Computed values

GaBNP(11-20) slab in P3m1, thickness t = 6.4 Å
functional: r2SCAN meta-GGA
specific surface energy: 1.1 J/m²

Sb8Se3 in C2/m
functional: rev-vdW-DF2
average volume per atom: 29 Å^3/atom

CuCoNiO4 in Imma, neutral Ni-on-Co antisite, 28-atom cell
functional: r2SCAN meta-GGA
total spin magnetic moment of the cell: 1 μB
largest local spin magnetic moment μ_spin: 0.738 μB

ZrGeO4 in I41/amd, (110) surface, 9.5 Å film
functional: HSE06 hybrid DFT
calculated E_g^dir: 5.446 eV